Simulation summary

1. InGaZnO<sub>4</sub> (amorphous), Ga atom (neighbours O at 1.81, 1.86 and 1.88 Å; H at 1.58 Å; nearest metal Ga at 3.17 Å; 1.58 Å from the defect) at an O vacancy holding one H (charge +1; as H on metal; the missing O was bonded to 1 In, 1 Ga and 1 Zn; nearest metals Ga at 1.8 Å, Zn at 2.1 Å, In at 2.4 Å, Zn at 3.0 Å and Ga at 3.5 Å): r2SCAN meta-GGA (remark: such values missed their lab check; a learned potential made the glass; includes a lasting rearrangement of the glass) ⁷¹Ga quadrupole coupling C_Q (eQV_zz/h) -12.8 MHz, electric-field-gradient (EFG) asymmetry η 0.63